Compound, Case, Method, Remark, Shortest Si–N bond [Å], Maximum Si–N bond length [Å], Distance from surface Si to the bonded C atom of the adsorbate [Å]
beta-Si₃N₄ (0001) (clean surface), "surface Si atom (bonded to 3 N, and to C of the adsorbate; 0.2 Å below the adsorbate-free surface's top heavy atom; one of 3 alike) beside reacted SiMe4 (split into C4H9Si (on Si) and 3 × H (on N)), adsorbate coverage of 0.67 per nm²", r²SCAN+rVV10, "the surface is metastable, as it has a lower form; other products may be lower", 1.70, 1.82, 1.86